[harmonic transition-state theory on rev-vdW-DF2] decomposition of surface-bound MoO2Br2 to surface-bound MoO2Br and Br on Mo(321) with 10.8 coadsorbed H atoms per nm², 1.11 nm² surface supercell (remark: this method missed its lab check on clean surfaces' barriers; the layer rearranges into a higher form than its reference, and a lower one may exist; may be too fast, as any rise to the separated fragments isn't counted): common logarithm of the reaction probability per surface collision from the gas phase at 300 °C, layer blocking not included = 0.0
[harmonic transition-state theory on rev-vdW-DF2] conversion of adsorbed N2H4 to adsorbed NH2NH plus adsorbed hydrogen on Ru(0001) covered beforehand by 1.3 DMPD per nm², 1.59 nm² cell, dmpd: 2,4-dimethylpentadienyl (remark: this method missed its lab check on clean surfaces' barriers; any barrier to entering the layer is left out): common logarithm of the reaction probability per surface collision from the gas phase at 300 °C, layer blocking not included = 0.0